Formula & System & Method & Remark & Bond dissociation energy at 0 K [eV] \\
\hline
gas-phase dissociation ZrF4(NHMe2) → ZrF3(NHMe2) + F & - & PBE0-D3(BJ)//ωB97X-D3(BJ) & not checked against measurements & 6.60 \\
the gas-phase dissociation AlCl2(NSi2H6) → AlCl2 + NSi2H6 & - & B2GP-PLYP-D3(BJ)//ωB97X-D3(BJ) & not checked against measurements & 4.87 \\
the gas-phase dissociation ZnMe(OiPr) → ZnMe + OiPr & - & PBE0-D3(BJ)//ωB97X-D3(BJ) & not checked against measurements & 3.62 \\
gas-phase dissociation TaMeCl2 → TaMeCl + Cl & - & ωB97M-V//ωB97X-D3(BJ) & not checked against measurements; a ground state's spin is unsure & 5.15 \\
the gas-phase dissociation Al(dmae) → Al + dmae & dmae: 2-dimethylaminoethoxo & PBE0-D3(BJ)//ωB97X-D3(BJ) & not checked against measurements & 5.01 \\
the gas-phase dissociation In(CH2Ph)Cl2 → In(CH2Ph)Cl + Cl & - & r²SCAN-D4//ωB97X-D3(BJ) & not checked against measurements & 3.66 \\
the gas-phase dissociation ReO3(NH2) → ReO3 + NH2 & - & CCSD(T)//ωB97X-D3(BJ) & not checked against measurements; some of this molecule's thresholds have a large triples correction & 3.94 \\
gas-phase dissociation GaH2(OMe) → GaH2 + OCH3 & - & CCSD(T)//ωB97X-D3(BJ) & not checked against measurements & 4.13 \\
unimolecular decomposition of C2HCl3(g) to CCl2CH(g) and Cl(g) & parent molecule: trichloroethylene & CCSD(T)//ωB97X-D3(BJ) & not checked against measurements & 4.00 \\
gas-phase dissociation BuPO3H2 → CH2CH2P(O)(OH)2 + C2H5 & parent molecule: butylphosphonic acid & ωB97M-V//ωB97X-D3(BJ) & not checked against measurements & 3.74 \\
gas-phase dissociation Fe(CO)3(NMe3) → Fe(CO)2(NMe3) + CO & - & ωB97M-V//ωB97X-D3(BJ) & not checked against measurements; spin-contaminated & 1.39 \\
gas-phase dissociation GeH2(vinyl) → GeH2 + C2H3 & - & r²SCAN-D4//ωB97X-D3(BJ) & not checked against measurements & 2.61 \\
unimolecular decomposition of MgClI(g) to MgCl(g) and I(g) & - & PBE0-D3(BJ)//ωB97X-D3(BJ) & not checked against measurements & 3.32 \\
gas-phase dissociation Mg(tBu)Cl → Mg(tBu) + Cl & - & CCSD(T)//ωB97X-D3(BJ) & not checked against measurements & 4.82 \\
loss of one La atom from La(SH) to give SH in the gas phase & - & r²SCAN-D4//ωB97X-D3(BJ) & not checked against measurements; an atom's spin-orbit lowering may be too small & 3.78 \\
gas-phase dissociation AlCl(NEtMe) → AlCl + NEtMe & - & PBE0-D3(BJ)//ωB97X-D3(BJ) & not checked against measurements & 1.90 \\